tetragonal YScCu2O2Te2 (space group #99)
functional: r2SCAN
unit-cell edge length a: 3.892 Å
cell parameter along the c axis: 9.388 Å
ρ_calc: 6.400 g/cm³
average nearest-neighbor distance: 2.406 Å
mean interatomic distance between tellurium and its 4 nearest neighbouring atoms: 2.649 Å

orthorhombic Tl2HgSe2 (space group #55)
functional: GLLB-SC
hole eff. mass (directional harmonic avg.): 1.440 m_0

tetragonal Ba2CuN2 (space group #139)
functional: HSE06
electronic density of states near the Fermi level (within about 0.4 eV): 0.508 states/eV per atom

monoclinic PdCuBr6 (space group #12)
functional: rVV10
bulk modulus: 18 GPa